Computed values

An O atom (bonded to 1 In, 1 Ga and 1 Zn; 3.24 Å from the defect) at an O vacancy (charge +2; the missing O was bonded to 1 In, 2 Ga and 1 Zn; nearest metals In at 2.2 Å, Zn at 2.4 Å, Ga at 2.5 Å, Ga at 2.8 Å and In at 3.1 Å) in a-InGaZnO4 model prepared by cooling at 3 K/ps was studied in HSE06 on r2SCAN geometries (remark: such values missed their lab check; a learned potential made the glass), where its electric quadrupole coupling constant C_Q of the O-17 nucleus equals 5.76 MHz.